First-principles data

crystal & system & theory & remark & result \\
\hline
otherwise H-covered Si(001)-2×1 & reaction SiCl3* + H* → SiCl2* + HCl(g) (elimination from an adsorbed fragment; the group's Cl leaves with the other site's H, and its Si atom bonds to that site) at the two atoms of one dimer (Si-SiCl3 and Si-H), 2.36 nm² cell & r2SCAN+rVV10 & not checked against measurements & Ea 2.89 eV; backward barrier from the adsorbed products 0.78 eV \\
GaAs(100)-(2×2), ending in As dimers with one H each & etch step *AsH + HF(g) → F (on 2 Ga) + *AsH-H (HF splitting its H-F bond), 1.28 nm² cell & RPBE//r2SCAN+rVV10 & not checked against measurements & E(TS) − E(adsorbed state) 0.98 eV; saddle-point energy relative to the separated reactants 0.92 eV; barrier height for the reverse reaction 1.01 eV \\
amorphous SiO2 with 4.1 OH per nm² & reaction O-H* + SiMe2(C2H4CF3)(NMe2) → O-SiMe2(C2H4CF3)* + HNMe2 (SiMe2(C2H4CF3)(NMe2) = (dimethylamino)dimethyl(3,3,3-trifluoropropyl)silane), 1.45 nm² cell & r2SCAN+rVV10 & this method missed its lab check on barriers; one patch of a glass that a learned potential made; the saddle may be that of another motion; the slab has a lower form & surface reaction barrier starting from the adsorbed state 0.47 eV; ΔE‡ relative to the separated reactants -0.69 eV \\
hydroxylated m-HfO₂(001) with 7.6 bridging OH groups per nm² & reaction O-HfCl3* + H2O → O-HfCl2(OH)* + HCl (co-reactant's ligand exchange; following O-H* + HfCl4 → O-HfCl3* + HCl; the grafted Hf is bonded to two O and one OH of the surface; one surface proton has also moved), 1.06 nm² slab cell & HSE06-D3(BJ)//r2SCAN+rVV10 & r2SCAN+rVV10 missed its lab check on barriers; a higher saddle may lie on the way; a lower path may exist; no saddle was found; the barrier may be largely the molecule's release from another site & barrier height referenced to the adsorbed state 1.59 eV \\
bare wurtzite ZnO(10-10) & ligand transfer O* + TiF4 → O-TiF3* + F*, which hands F to a top Zn atom (originally bonded to 3 O), 1.34 nm² cell & HSE06-D3(BJ)//r2SCAN+rVV10 & not checked against measurements; a higher saddle may lie on the way; the ligand ends on another atom; the saddle may be that of another motion & E(TS) − E(adsorbed state) 0.83 eV; saddle-point energy relative to the separated reactants -1.47 eV; barrier height for the reverse reaction 0.89 eV \\
otherwise H-covered Ge(110) & reaction SiHCl3(g) → SiHCl2* + Cl* (dissociative adsorption) at two bonded surface atoms (bare Ge and bare Ge), 1.36 nm² cell & HSE06-D3(BJ)//r2SCAN+rVV10 & r2SCAN+rVV10 missed its lab check on barriers & barrier height referenced to the adsorbed state 0.48 eV; ΔETS with reactants at infinite separation as reference -0.05 eV; reverse activation barrier Ea(rev) 1.79 eV; overall reaction barrier, maximum energy rise from any state to a subsequent state 0.48 eV \\
amorphous WO₃ with 4.1 OH/nm² (model of the native oxide on W) & reaction AcOH → OAc* + H* (by O-H scission; AcOH = acetic acid), lateral cell area: 1.46 nm² & r2SCAN+rVV10 & this method missed its lab check on barriers; a higher saddle may lie on the way; an unconfirmed saddle; one patch of a glass that a learned potential made & surface reaction barrier starting from the adsorbed state 0.82 eV; ΔE‡ relative to the separated reactants -0.32 eV \\
amorphous Si₃N₄ film surface with NH₂ and NH site densities of 4.3 and 4.3 nm⁻², respectively & reaction Hf(NEtMe)4 → HfC12H32N4* (in which the surface's N-Si bond parts; Hf(NEtMe)4 = tetrakis(ethylmethylamido)hafnium), lateral cell area: 2.33 nm² & rev-vdW-DF2//r2SCAN+rVV10 & r2SCAN+rVV10 missed its lab check on barriers; its edge-sharing tetrahedra may be unusually reactive; one patch of a glass that a learned potential made; other bonds change too; the slab has a lower form & surface reaction barrier starting from the adsorbed state 1.37 eV; ΔE‡ relative to the separated reactants 0.38 eV \\
H-terminated Si(110) except at the reaction site & reaction BH3(g) → BH2* + H* (dissociative adsorption; BH2 goes to the Ge atom and H to the Si atom) at two bonded surface atoms (bare Si and bare Ge), 1.25 nm² slab cell & r2SCAN+rVV10 & this method missed its lab check on barriers & barrier height referenced to the adsorbed state 0.07 eV; ΔETS with reactants at infinite separation as reference -1.57 eV; reverse activation barrier Ea(rev) 0.31 eV \\
clean GaAs(110) surface & reaction Zn (adatom) + Ga (top layer) → Zn (top layer) + Ga (adatom) (an adatom's exchange into the top layer), 1.35 nm² slab cell & HSE06-D3(BJ)//r2SCAN+rVV10 & not checked against measurements & Ea 1.17 eV; reverse activation barrier Ea(rev) 1.02 eV \\
TiN(111), with a full layer of O in the places of the next N, and H on one O in three & reaction O-H* + RuCpEt(CO)2 → O-RuEt(CO)2* + CpH (RuCpEt(CO)2 = dicarbonyl(cyclopentadienyl)(ethyl)ruthenium), 0.93 nm² cell & rev-vdW-DF2//r2SCAN+rVV10 & r2SCAN+rVV10 missed its lab check on barriers; from a constrained structure, not a true saddle & surface reaction barrier starting from the adsorbed state 1.58 eV; ΔE‡ relative to the separated reactants 0.77 eV \\
clean (111) surface of Cu & reaction RuO4 → RuO3* + O* (dissociative adsorption), 0.88 nm² slab cell & rev-vdW-DF2//r2SCAN+rVV10 & r2SCAN+rVV10 missed its lab check on barriers; a higher saddle may lie on the way; a structure isn't fully relaxed; the saddle covers only a later part of the step & barrier height referenced to the adsorbed state 0.75 eV; ΔETS with reactants at infinite separation as reference -1.83 eV; reverse activation barrier Ea(rev) 0.14 eV \\
Ru(0001) (clean surface) & reaction Hf(OiPr)4 → C12H27HfO4* + H* (by C-H scission; Hf(OiPr)4 = tetraisopropoxohafnium), lateral cell area: 1.57 nm² & r2SCAN+rVV10 & this method missed its lab check on barriers & surface reaction barrier starting from the adsorbed state 0.70 eV; ΔE‡ relative to the separated reactants -2.80 eV \\
H-covered AlN(0001) with a 2×2 N-adatom reconstruction & reaction Mg(C5H5)2(g) + H* → MgC5H5* + C5H6(g) (exchange with a surface group; the molecule's C atom bonds to the surface group's H atom, and the rest of the molecule stays on the surface) at a surface N adatom, 1.00 nm² slab cell & RPBE//r2SCAN+rVV10 & not checked against measurements; a higher saddle may lie on the way; the saddle covers only a later part of the step & activation energy from the start of the reaction path 0.98 eV; ΔETS with reactants at infinite separation as reference 1.98 eV; backward barrier from the adsorbed products 0.86 eV; overall activation energy, largest rise from any state to a later one, with desorption included 1.98 eV \\
amorphous Al₂O₃ with a surface OH concentration of 7.2 per nm² & reaction O-H* + SiMe3(NMe2) → O-SiMe3* + HNMe2 (first ligand exchange), 1.11 nm² slab cell & rev-vdW-DF2//r2SCAN+rVV10 & r2SCAN+rVV10 missed its lab check on barriers; one patch of a glass that a learned potential made; the barrier may be largely the molecule's release from another site; the saddle may be that of another motion & barrier height referenced to the adsorbed state 0.71 eV; ΔETS with reactants at infinite separation as reference -0.30 eV; backward barrier from the adsorbed products 1.28 eV; overall activation energy, largest rise from any state to a later one, with desorption included 0.72 eV \\
surface-fluorinated β-Ga₂O₃(010), 11.6 F nm⁻² & ligand transfer F* + NbCl5 → Cl* + NbFCl4, which hands Cl to a top Ga atom (originally bonded to 3 F and 2 O), lateral cell area of 1.37 nm² & r2SCAN+rVV10 & this method missed its lab check on barriers; a higher saddle may lie on the way; a lower path may exist; the surface is metastable, as it has a lower form & E(TS) − E(adsorbed state) 0.49 eV; saddle-point energy relative to the separated reactants -1.51 eV; backward barrier from the adsorbed product state 0.07 eV \\
bare W(110) & reaction MoCl5 → MoCl4* + Cl* at a full inhibitor layer of pyrrole (bound by pyrrole → C4H4N* + ½ H2; 4.7 per nm²), 1.48 nm² cell & r2SCAN+rVV10 & not checked against measurements; from a constrained structure, not a true saddle; the adsorbed precursor is ionized, so this holds only at about one per cell; the top may be a constrained point on the way into the layer & surface reaction barrier starting from the adsorbed state 1.50 eV \\
Mo(110) (clean surface) & reaction GaMe3 → C3H8Ga* + H* (by C-H scission; GaMe3 = trimethylgallium), lateral cell area: 1.12 nm² & optB88-vdW//r2SCAN+rVV10 & r2SCAN+rVV10 missed its lab check on barriers; a lower, reacted state exists & surface reaction barrier starting from the adsorbed state 0.51 eV \\